At the r²SCAN+rVV10 level, Cu2CdSiS4 [P21/m] shows a net spin moment of 0.00 Bohr magnetons per atom.
At the DFT (r2SCAN) level, BaTaO3 [Pn-3] (remark: the magnetic order is undecided) shows a net spin moment of 0.07 Bohr magnetons per atom.